Simulation summary

According to WC, the (100) facet of PtAu [#65] (film thickness 8.3 Å) (remark: doubtful) has an average DOS within approximately ±0.2 eV of the Fermi level of 0.987 states/eV per atom.
According to BLYP, the (110) surface of Ti4AuZn [P4/mmm] (8.5 Å film) has an average DOS within approximately ±0.2 eV of the Fermi level of 1.540 states/eV per atom.
At the SG4 level, the (100) facet of Hf4TiC5 [#87] (film thickness 14.4 Å) (remark: doubtful) shows an average DOS within approximately ±0.2 eV of the Fermi level of 0.144 states/eV per atom.
According to optB86b-vdW, the (11-20) facet of CrWCN [#156] (film thickness 4.2 Å) has an average DOS within approximately ±0.2 eV of the Fermi level of 0.700 states/eV per atom, a spin polarisation near the Fermi level of 11.67 % and a largest atomic spin magnetic moment of 0.437 μB.
According to PBEsol, the (100) facet of ScGeTe [#129] (film thickness 9.6 Å) (remark: doubtful) has an average DOS within approximately ±0.2 eV of the Fermi level of 0.511 states/eV per atom.
At the r2SCAN-L level, the (010) facet of NbRu3Ni2Al4 [#38] (film thickness 4.2 Å) (remark: doubtful) shows an average DOS within approximately ±0.2 eV of the Fermi level of 0.723 states/eV per atom.
At the PBEsol level, the (110) facet of Pt2Ni8Ga [#12] (film thickness 6.9 Å) shows an average DOS within approximately ±0.2 eV of the Fermi level of 1.496 states/eV per atom, a spin polarisation near the Fermi level of -59.77 % and a largest atomic spin magnetic moment of 0.602 μB.
At the r2SCAN+SOC level, Pt4Cu [#87] shows an average DOS within approximately ±0.2 eV of the Fermi level of 1.070 states/eV per atom.
According to PBEsol, the (001) surface of CoCu8 [I4/mmm] (3.6 Å film) (remark: doubtful) has an average DOS within approximately ±0.2 eV of the Fermi level of 0.610 states/eV per atom.
According to r2SCAN, Ti6CBi2 [I4/mmm] (remark: doubtful: the average over energy may be far from the value at the Fermi level itself, and can even change the other way) has an average DOS within approximately ±0.2 eV of the Fermi level of 0.944 states/eV per atom.
At the r2SCAN+SOC level, the (11-20) facet of HfZr2NbN4 [#166] (film thickness 6.4 Å) shows an average DOS within approximately ±0.2 eV of the Fermi level of 0.479 states/eV per atom.
According to HSEsol, InSnBi [#107] has an average DOS within approximately ±0.2 eV of the Fermi level of 0.462 states/eV per atom and a ⟨vF⟩ of 11.65 10⁵ m/s.
According to BEEF-vdW, TaSn2SSe5 [#8] has an average DOS within approximately ±0.2 eV of the Fermi level of 0.207 states/eV per atom.
At the HSE06 level, the (100) surface of Mg3ZnAl [C2/m] (10.4 Å film) shows an average DOS within approximately ±0.2 eV of the Fermi level of 0.270 states/eV per atom.
At the HISS level, the (100) facet of NbWMo4 [#35] (film thickness 6.3 Å) shows an average DOS within approximately ±0.2 eV of the Fermi level of 0.578 states/eV per atom.
At the r2SCAN level, the (010) facet of ZrSb [#63] (film thickness 10.4 Å) shows an average DOS within approximately ±0.2 eV of the Fermi level of 0.646 states/eV per atom.
According to PBEsol, the (11-20) facet of CaScPt2Ga2 [#164] (film thickness 8.7 Å) has an average DOS within approximately ±0.2 eV of the Fermi level of 0.698 states/eV per atom.
At the PBEsol level, the (100) surface of Ti3MoIr2 [Cmmm] (4.4 Å film) shows an average DOS within approximately ±0.2 eV of the Fermi level of 0.940 states/eV per atom.
At the HISS level, the (001) facet of Y6Rh5Ga [#71] (film thickness 14.5 Å) (remark: doubtful) shows an average DOS within approximately ±0.2 eV of the Fermi level of 0.535 states/eV per atom.
According to LDA, the (010) facet of YZr2Ga [#63] (film thickness 10.3 Å) has an average DOS within approximately ±0.2 eV of the Fermi level of 1.205 states/eV per atom.
At the HSE06 level, the (110) facet of AuAgIn [#107] (film thickness 9.0 Å) (remark: doubtful) shows an average DOS within approximately ±0.2 eV of the Fermi level of 0.222 states/eV per atom.
According to BEEF-vdW, a thin film exposing the (110) face of Ni4Zn (parent-cubic {210} orientation, with a thickness of about 12 Å) has an average DOS within approximately ±0.2 eV of the Fermi level of 1.339 states/eV per atom, a spin polarisation near the Fermi level of -62.83 % and a largest atomic spin magnetic moment of 0.540 μB.
At the PBEsol level, the (110) facet of Ir2ZnGa [#123] (film thickness 12.7 Å) (remark: doubtful) shows an average DOS within approximately ±0.2 eV of the Fermi level of 0.620 states/eV per atom.
At the HSE06 level, Cr4N [#43] shows an average DOS within approximately ±0.2 eV of the Fermi level of 0.538 states/eV per atom.
At the PBEsol level, the (001) facet of LiFePb2O6 [#15] (film thickness 8.5 Å) (remark: not the ground state) shows an average DOS within approximately ±0.2 eV of the Fermi level of 0.244 states/eV per atom, a spin polarisation near the Fermi level of 22.34 % and a largest atomic spin magnetic moment of 2.711 μB.
At the HSEsol level, Hf3Nb2C3N2 [#139] shows an average DOS within approximately ±0.2 eV of the Fermi level of 0.270 states/eV per atom.
At the r2SCAN level, a (0001) film of TaNi3 (about 13 Å thick) shows an average DOS within approximately ±0.2 eV of the Fermi level of 0.390 states/eV per atom.
According to HSE06, the (001) surface of Ir2NiGe4 [C2/m] (11.1 Å film) has an average DOS within approximately ±0.2 eV of the Fermi level of 0.353 states/eV per atom.
At the PBEsol level, the (11-20) facet of TaMo2CN2 [#187] (film thickness 7.2 Å) shows an average DOS within approximately ±0.2 eV of the Fermi level of 0.493 states/eV per atom.
According to HSE06, the (101) facet of Sr5CaZn4 [#123] (film thickness 11.3 Å) has an average DOS within approximately ±0.2 eV of the Fermi level of 0.729 states/eV per atom.
According to BLYP, the (110) facet of NbW2Ge2Si4 [#107] (film thickness 4.6 Å) has an average DOS within approximately ±0.2 eV of the Fermi level of 0.588 states/eV per atom.
At the r2SCAN level, a thin film exposing the (100) face of TiWCu (~8 Å thick, indexed on the ordered crystal's axes) shows an average DOS within approximately ±0.2 eV of the Fermi level of 0.886 states/eV per atom.